First-principles data

GaIn2SeTe2 [P-3m1] was studied in DFT (PBEsol), where its direction-averaged ωp equals 6.410 eV, its intraband plasma energy for polarisation parallel to the basal plane equals 6.590 eV, its c-axis Drude plasma frequency equals 6.033 eV, its (ρλ)_avg over directions equals 12.06 10⁻¹⁶ Ω m², its basal-plane resistivity scaling figure of merit (ρ0λ) equals 11.48 10⁻¹⁶ Ω m² and its ρ0λ along c equals 13.40 10⁻¹⁶ Ω m².
MoTa2W [Fm-3m] was studied in r2SCAN meta-GGA, where its direction-averaged ωp equals 7.938 eV and its (ρλ)_avg over directions equals 6.642 10⁻¹⁶ Ω m².
Within DFT (PBEsol), Mg3Au2Zn [P4/mmm] is found to have a direction-averaged ωp of 7.650 eV, an intraband plasma energy for polarisation parallel to the basal plane of 8.020 eV, a c-axis Drude plasma frequency of 6.850 eV, a (ρλ)_avg over directions of 10.23 10⁻¹⁶ Ω m², a basal-plane resistivity scaling figure of merit (ρ0λ) of 9.547 10⁻¹⁶ Ω m² and a ρ0λ along c of 11.93 10⁻¹⁶ Ω m².
Ir2Y3Zn [P4/mmm] (on the lattice of Y3Ir2Au) was studied in DFT (PBEsol), where its direction-averaged ωp equals 4.191 eV, its intraband plasma energy for polarisation parallel to the basal plane equals 4.592 eV, its c-axis Drude plasma frequency equals 3.246 eV, its (ρλ)_avg over directions equals 14.10 10⁻¹⁶ Ω m², its basal-plane resistivity scaling figure of merit (ρ0λ) equals 11.79 10⁻¹⁶ Ω m² and its ρ0λ along c equals 23.17 10⁻¹⁶ Ω m².
Al3NPSb [P3m1] (on the lattice of Ga3NPSb) was studied in r2SCAN meta-GGA, where its direction-averaged ωp equals 2.379 eV, its intraband plasma energy for polarisation parallel to the basal plane equals 2.708 eV, its (ρλ)_avg over directions equals 52.46 10⁻¹⁶ Ω m², its basal-plane resistivity scaling figure of merit (ρ0λ) equals 42.29 10⁻¹⁶ Ω m² and its ρ0λ along c equals 101.1 10⁻¹⁶ Ω m².
AgAuSn [I4mm] was studied in DFT (PBEsol), where its direction-averaged ωp equals 6.961 eV, its intraband plasma energy for polarisation parallel to the basal plane equals 7.601 eV, its c-axis Drude plasma frequency equals 5.462 eV, its (ρλ)_avg over directions equals 11.97 10⁻¹⁶ Ω m², its basal-plane resistivity scaling figure of merit (ρ0λ) equals 10.34 10⁻¹⁶ Ω m² and its ρ0λ along c equals 17.46 10⁻¹⁶ Ω m².
Within r2SCAN meta-GGA, Ti3NbN2 [Imm2] is found to have a direction-averaged ωp of 3.268 eV and a (ρλ)_avg over directions of 15.14 10⁻¹⁶ Ω m².
BaAgAl2Si [Imm2] (on the lattice of BaMgAl2Si) was studied in r2SCAN meta-GGA (remark: doubtful), where its direction-averaged ωp equals 3.908 eV and its (ρλ)_avg over directions equals 22.92 10⁻¹⁶ Ω m².
Ge2Nb2YZr [P4mm] was studied in DFT (PBEsol), where its direction-averaged ωp equals 3.630 eV, its intraband plasma energy for polarisation parallel to the basal plane equals 3.831 eV, its c-axis Drude plasma frequency equals 3.190 eV, its (ρλ)_avg over directions equals 15.10 10⁻¹⁶ Ω m², its basal-plane resistivity scaling figure of merit (ρ0λ) equals 13.56 10⁻¹⁶ Ω m² and its ρ0λ along c equals 19.50 10⁻¹⁶ Ω m².
ZrTiSi [I4/mmm] was studied in DFT (PBEsol) (remark: doubtful), where its direction-averaged ωp equals 3.966 eV and its c-axis Drude plasma frequency equals 3.971 eV.
Within DFT (PBEsol), Ag2Ti [Cmcm] (remark: not the ground state; doubtful) is found to have a direction-averaged ωp of 3.005 eV.
Within r2SCAN meta-GGA, AlLaSn [I4/mmm] is found to have a direction-averaged ωp of 3.443 eV, an intraband plasma energy for polarisation parallel to the basal plane of 3.580 eV, a c-axis Drude plasma frequency of 3.151 eV, a (ρλ)_avg over directions of 22.13 10⁻¹⁶ Ω m², a basal-plane resistivity scaling figure of merit (ρ0λ) of 21.97 10⁻¹⁶ Ω m² and a ρ0λ along c of 22.47 10⁻¹⁶ Ω m².
AuPtY2 [P4/mmm] (on the lattice of Ca2PtAu) was studied in DFT (PBEsol), where its direction-averaged ωp equals 6.149 eV, its intraband plasma energy for polarisation parallel to the basal plane equals 6.243 eV, its c-axis Drude plasma frequency equals 5.955 eV, its (ρλ)_avg over directions equals 8.892 10⁻¹⁶ Ω m², its basal-plane resistivity scaling figure of merit (ρ0λ) equals 8.528 10⁻¹⁶ Ω m² and its ρ0λ along c equals 9.720 10⁻¹⁶ Ω m².
Within DFT (PBEsol), NiSnZr [P6_3mc] (remark: doubtful) is found to have a direction-averaged ωp of 1.656 eV, a c-axis Drude plasma frequency of 1.291 eV and a ρ0λ along c of 70.28 10⁻¹⁶ Ω m².
AgPdZn2 [P4/mmm] was studied in DFT (PBEsol), where its direction-averaged ωp equals 8.077 eV, its intraband plasma energy for polarisation parallel to the basal plane equals 8.261 eV, its c-axis Drude plasma frequency equals 7.697 eV, its (ρλ)_avg over directions equals 8.018 10⁻¹⁶ Ω m², its basal-plane resistivity scaling figure of merit (ρ0λ) equals 7.826 10⁻¹⁶ Ω m² and its ρ0λ along c equals 8.433 10⁻¹⁶ Ω m².
CdGaZn2 [P4/mmm] was studied in DFT (PBEsol), where its direction-averaged ωp equals 9.007 eV, its intraband plasma energy for polarisation parallel to the basal plane equals 9.932 eV, its c-axis Drude plasma frequency equals 6.787 eV, its (ρλ)_avg over directions equals 8.502 10⁻¹⁶ Ω m², its basal-plane resistivity scaling figure of merit (ρ0λ) equals 7.284 10⁻¹⁶ Ω m² and its ρ0λ along c equals 12.78 10⁻¹⁶ Ω m².